Computed values

A Sn vacancy adjacent to a Sb dopant on a Sn site (VSn–SbSn) in rutile SnO2 (P4_2/mnm) (charge -2, spin 1/2, about C1 symmetry, nucleus: Sn with 6 O at 1.94 to 2.10 Å, 4.73 Å from the atom with the most spin) was studied in PBEsol on HSE06 geometries (remark: not fully relaxed; the isotropic part lacks core polarization), where its ¹¹⁹Sn isotropic hyperfine parameter equals 36.0 MHz and its anisotropic part (A∥ − a)/2 of the ¹¹⁹Sn hyperfine interaction equals -3.03 MHz.